Computed values

HISS gives the point defect Cr_V in VTaSi₂As₂ [P4mm] (on 1 of 4 sublattice sites) a density of states within about 0.4 eV of the Fermi level of 0.162 states/eV per atom, a spin polarisation near the Fermi level of -22.38 %, a net spin moment of the cell of 3.24 μB and a largest spin moment on one atom of 2.936 μB.